Computed values

According to r²SCAN+DMFT at 600 K, paramagnetic, Ca4Mo3O10 in I4/mmm has a DMFT instantaneous local magnetic moment of 1.769 μB, a DMFT local moment m_loc on long timescales of 0.59 μB and a band gap of the paramagnetic state from DMFT of 0.0 eV.